With PBEsol, we obtain for the band of the Si-O stretch of OH bonded to Ru and Si (mixed with the bend of CH bonded to two C and Ru; one mode per cell) at the reacting site before the step O-Ru(C5H5)* + H2O + H2O → O-Ru(OH)* + CpH + H2O (earlier: RuCp2 binds at O-H and loses Cp as CpH) on α-cristobalite SiO2(101) with a single-silanol density of 4.9 nm⁻² (1.6 nm² per periodic cell) (remark: such values missed their lab check in r2SCAN+rVV10) a harmonic vibrational frequency of 838 cm-1.